First-principles data

Zr3Ti3Ge2P [P-62m, no. 189] | MACE-MPA-0 (machine-learned potential) | V/N: 17.5 A^3/atom
wurtzite ZnO [P63mc, no. 186], +4.5% shear strain between [0001] and [1-100] | Tersoff (force field) | energy relative to the unstrained structure: 3.028 meV/atom | τ_shear: 1.681 GPa
KLi2AsBr6 [R-3, no. 148] | r2SCAN | a-axis lattice constant: 6.762 Å | unit-cell parameter c: 23.46 Å | ρ: 3.256 g/cc | mean NN distance: 2.735 Å
ZnYScAl [F-43m, no. 216] | SevenNet-0 (machine-learned potential) | V/N: 21.3 A^3/atom
NaRbAu2 [P4/mmm, no. 123] | PET-OMAD-S (machine-learned potential) | E_f: -0.09 eV/atom
HfTiGe [I4/mmm, no. 139] | PBEsol (remark: without LO-TO splitting) | highest-frequency Γ mode without LO–TO splitting: 322 cm^-1
AlSbO4 [P3121, no. 152] | PBEsol | low-frequency dielectric constant: 6.0; vs experiment: AlSbO4 (P42/mnm): static permittivity 6.3 (ceramic, at 4 GHz)
Hf3NbC4 [P4/mmm, no. 123] | PET-MAD-S 1.6 (machine-learned potential) | C44: 146.8 GPa | Hill-averaged Poisson ratio: 0.198 | vL (polycrystal): 6.353 km s⁻¹ | transverse elastic wave velocity in the polycrystal: 3.901 km s⁻¹ | Debye temperature from elastic constants: 558.1 K